Calculated properties

The (101) surface of MnCrSi<sub>2</sub> (P2<sub>1</sub>) was studied in r²SCAN+rVV10, where its work function φ equals 4.98 eV.
The (02-21) surface of Sn<sub>6</sub>Co<sub>3</sub>NiTe<sub>6</sub> (R-3) was studied in DFT (r2SCAN), where its work function φ equals 4.69 eV.